DFT results

beta-Mn-type Mo3Al2C, W atom occupying a Mo lattice site (WMo), substitution level 1/12 by r2SCAN+SOC → density of states within about 0.4 eV of the Fermi energy 0.619 states/eV per atom
Ca2RhGeSn (C2/m) by BLYP → density of states within about 0.4 eV of the Fermi energy 0.475 states/eV per atom
Rb2NaHgF6 (I4/m), Cs atom occupying a Rb lattice site (CsRb), substitution level 1/6 by HSE06 hybrid DFT → density of states within about 0.4 eV of the Fermi energy 0.279 states/eV per atom
Y5N (R-3m), P substituting for N, 1 in 4 by HSE06 hybrid DFT → density of states within about 0.4 eV of the Fermi energy 0.934 states/eV per atom